Computed values

Task: estimate the r2SCAN result for tetragonal OsBe$_3$ (I4/mmm, #139).
Answer: formation energy -0.3 eV/atom

Task: estimate the HSE06 result for cubic CsSn$_2$O$_3$F$_3$ (F$\bar{4}$3m, #216).
Answer: formation energy -2.1 eV/atom

Q: What does r2SCAN+rVV10 give for cubic AgIn$_2$SbBr$_6$ (Fm$\bar{3}$m, #225)?
A: The formation energy is -0.6 eV/atom.

When In2Se3 (hexagonal) is measured, the formation enthalpy is -343 kJ/mol.
Q: What does r2SCAN+rVV10 give for β-diindium triselenide?
A: The formation energy is -0.7 eV/atom.

Q: What does r2SCAN+rVV10 give for tetragonal HgZnSiTe$_4$ (I$\bar{4}$, #82)?
A: The formation energy is -0.2 eV/atom.

Task: estimate the HSE06 result for monoclinic NaInSi$_2$O$_6$ (C2/c, #15).
Answer: formation energy -2.5 eV/atom

Q: What does r2SCAN give for hexagonal Ba$_2$IrSiC$_6$ (P$\bar{6}$m2, #187)?
A: The formation energy is -0.3 eV/atom.

Task: estimate the r2SCAN result for rhombohedral MgHfH$_4$ (R$\bar{3}$m, #166).
Answer: formation energy -0.4 eV/atom

Task: estimate the rev-vdW-DF2 result for hexagonal Hf$_6$OsTe$_2$ (P$\bar{6}$2m, #189).
Answer: formation energy -0.4 eV/atom

Q: What does r2SCAN+rVV10 give for orthorhombic KBaInI$_4$ (I2$_1$2$_1$2$_1$, #24)?
A: The formation energy is -1.5 eV/atom.

Measurements on Li2O (Fm-3m) find a formation enthalpy of -2.06 eV/atom (298 K).
Q: What does r2SCAN give for Li2O (P63/mmc)?
A: The formation energy is -1.8 eV/atom.

Task: estimate the r2SCAN+D4 result for triclinic Cu$_2$NbCl$_7$ (P1, #1).
Answer: formation energy -1.2 eV/atom